## N on As's site with added H near the interface of Al2O3 on As-terminated In0.5Ga0.5As(001), 3.8 Å into the In0.5Ga0.5As from interface 1, the upper As-terminated (001) face of In0.5Ga0.5As against Al2O3
DFT-r2SCAN results
remark: one site in one model; one charge is only metastable; includes a wider rearrangement of the stack; the same calculation in HSE06 missed its lab check
(+1/-1) charge transition level above the VBM of In0.5Ga0.5As: 0.45 eV
(0/-1) charge transition level above the VBM of In0.5Ga0.5As: 0.44 eV

## V_As with H added near the fully strained In0.5Ga0.5As/InP(001) interface, 0.8 Å into the In0.5Ga0.5As from interface 1
HISS results
remark: one site in one model; its depth differs with its charge; the same calculation in HSE06 missed its lab check
(+2/0) charge transition level above the VBM of In0.5Ga0.5As: 0.34 eV